First-principles data

monoclinic BiNa2AsTe4 (P2/m, No. 10) was studied in r²SCAN shifted to the HSE06 gap + SOC, where its long-wavelength limit of the optical refractive index n∞ equals 4.11, its high-frequency relative permittivity equals 16.9, its refractive index at 589 nm equals 5.14, its optical anisotropy Δn in the long-wavelength limit equals 0.787, its birefringence at 589 nm equals 0.688 and its direct optical absorption onset E_onset at 1 μm⁻¹ equals 1.16 eV.
Li2RhCl6 (P21/c) was studied in r²SCAN shifted to the HSE06 gap, where its long-wavelength limit of the optical refractive index n∞ equals 2.31, its high-frequency relative permittivity equals 5.36, its refractive index at 589 nm equals 2.27, its optical anisotropy Δn in the long-wavelength limit equals 0.213, its birefringence at 589 nm equals 0.599 and its direct optical absorption onset E_onset at 1 μm⁻¹ equals 1.49 eV.
Cs3NaOs2O8 (P-3m1) was studied in r²SCAN shifted to the HSE06 gap, where its long-wavelength limit of the optical refractive index n∞ equals 1.85, its high-frequency relative permittivity equals 3.42, its refractive index at 589 nm equals 1.93, its optical anisotropy Δn in the long-wavelength limit equals 0.054, its birefringence at 589 nm equals 0.058 and its direct optical absorption onset E_onset at 1 μm⁻¹ equals 2.53 eV.
Within r²SCAN+rVV10 shifted to the HSE06 gap, monoclinic PdSeO3 (C2/m, No. 12) is found to have a long-wavelength limit of the optical refractive index n∞ of 2.16, a high-frequency relative permittivity of 4.68, a refractive index at 589 nm of 2.27, an optical anisotropy Δn in the long-wavelength limit of 0.277, a birefringence at 589 nm of 0.347 and a direct optical absorption onset E_onset at 1 μm⁻¹ of 2.97 eV.
Ba7Ca2Mn5O20 (R-3m) was studied in r²SCAN+U shifted to the HSE06 gap, where its long-wavelength limit of the optical refractive index n∞ equals 2.08, its high-frequency relative permittivity equals 4.31, its refractive index at 589 nm equals 2.16, its optical anisotropy Δn in the long-wavelength limit equals 0.115, its birefringence at 589 nm equals 0.148 and its direct optical absorption onset E_onset at 1 μm⁻¹ equals 3.02 eV.
C9H12N4O3 (P-1) was studied in r²SCAN+rVV10 shifted to the HSE06 gap, where its long-wavelength limit of the optical refractive index n∞ equals 1.68, its high-frequency relative permittivity equals 2.83, its refractive index at 589 nm equals 1.71, its optical anisotropy Δn in the long-wavelength limit equals 0.202, its birefringence at 589 nm equals 0.213 and its Abbe number (νd) equals 37.
monoclinic Pb2K2TeS2 (C2/m, No. 12) was studied in r²SCAN+rVV10 shifted to the HSE06 gap, where its long-wavelength limit of the optical refractive index n∞ equals 2.56, its high-frequency relative permittivity equals 6.54, its refractive index at 589 nm equals 3.35, its optical anisotropy Δn in the long-wavelength limit equals 0.790, its birefringence at 589 nm equals 2.152 and its direct optical absorption onset E_onset at 1 μm⁻¹ equals 1.91 eV.
monoclinic CaH2P4O12 (P21/c, No. 14) was studied in r²SCAN shifted to the HSE06 gap, where its long-wavelength limit of the optical refractive index n∞ equals 1.53, its high-frequency relative permittivity equals 2.34, its refractive index at 589 nm equals 1.54, its optical anisotropy Δn in the long-wavelength limit equals 0.046, its birefringence at 589 nm equals 0.047 and its Abbe number (νd) equals 84.